DFT results

crystal & method & result \\
\hline
wide sample 6 of the Si/amorphous Ti$_{0.50}$Si$_{0.50}$ junction with Si replaced by Se at site 15 of the film (coordination shell of 7 Ti and 1 Si) & r2SCAN (VASP, relaxed) & energy of segregation from the bulk -1.99 eV; electron injection barrier shift 0.017 eV; dopant-induced volume change ΔV 2.49 Å3 \\
Ru (10$\bar{1}$1) grain boundary with B segregated to interstitial sites 1 and 3 & PET-MAD (a learned potential) & segregation energy per point defect -1.21 eV; excess volume per unit grain boundary area 0.968 Å \\
model 2 of the Σ5(310) boundary in rhodium & PET-MAD (a learned potential) & boundary energy γ 1.49 J/m^2; excess volume per unit grain boundary area 0.264 Å \\
Mo Σ9(221) grain boundary & r2SCAN (VASP, on a learned potential's structure, coarse mesh) & boundary energy γ 2.34 J/m^2 \\
substitutional boron impurity at the a-Ti$_{0.33}$(Si,Ge)0.67-on-Si$_{0.5}$Ge$_{0.5}$ contact (sample 4, atomic plane 5, Si site 1, first shell of 1 Ge and 3 Si) & a tunnelling model on HSE06 (our DFT code, unrelaxed) & log10(ρc [Ω·cm²]) -9.37 \\
O adsorbed on a Fe/Pd/Fe(110) sandwich structure strained by +2% & PET-MAD (a learned potential) & oxygen adsorption energy (θ = 1/4 ML) -5.89 eV; E$_{ads}$(O) from 1/4 to 1/2 ML -3.34 eV; differential O adsorption energy from 1/2 to 1 ML -3.41 eV; surface-normal vibrational wavenumber of O at 1/4 ML 505 1/cm \\
O2 on Pd(111), bare & BEEF-vdW (Quantum ESPRESSO) & barrier to O$_2$ dissociation 0.083 eV; O$_2$ adsorption energy (dissociative) -1.95 eV; initial work function before O$_2$ adsorbs 5.42 eV \\
Σ11(332) grain boundary in Cu with S in hole 1 and O in hole 2 and O for its tight atom & PET-MAD (a learned potential) & segregation energy per point defect -0.321 eV; boundary energy γ 0.254 J/m^2; excess volume per unit grain boundary area 1.32 Å \\
C migrating at the Si(110)–SiO$_2$ boundary (path Si⁰→Si³⁺→O, model A, entry #8, r(Si–Si) = 2.34 Å, θ(Si–O–Si) = 134°) & PET-MAD (a learned potential) & formation energy referenced to the atom in crystalline Si 0.439 eV; energy difference for the hop (final minus initial) 3.88 eV \\
substitutional selenium impurity at the a-Ti$_{0.50}$(Si,Ge)0.50-on-Si$_{0.5}$Ge$_{0.5}$ contact (sample 13, atomic plane 4, Si site 2, first shell of 2 Ge and 2 Si) & a tunnelling model on r2SCAN (VASP, relaxed) & log10(ρc [Ω·cm²]) -9.50 \\
chemisorbed O on 1 ML of Ru on Cu-covered Ag(111) strained by -3.5% & PET-MAD (a learned potential) & oxygen adsorption energy (θ = 1/4 ML) -4.53 eV; E$_{ads}$(O) from 1/4 to 1/2 ML -4.00 eV; differential O adsorption energy from 1/2 to 1 ML -3.13 eV; surface-normal vibrational wavenumber of O at 1/4 ML 479 1/cm \\
As for Ge in the film (site 5, with 5 Ti, 1 Ge and 1 Si as neighbours) at a contact of amorphous Ti0.33(Si,Ge)0.67 on Si0.5Ge0.5, sample 2 & r2SCAN (our DFT code, unrelaxed) & energy of segregation from the bulk -0.982 eV; electron injection barrier shift -0.0719 eV \\